First-principles data

| Formula | System | Method | Remark | ΔE_ads (negative means binding) [eV] |
|---|---|---|---|---|
| adsorbed GaCl₃ on alpha-cristobalite SiO₂(101), 4.9 single SiOH/nm² | adsorbed without dissociation, 0.61/nm² | ωB97M-V//r2SCAN+rVV10 | the same calculation in r2SCAN+rVV10 missed its lab check; counts from the monomer, though the vapour can be largely dimers | -1.27 |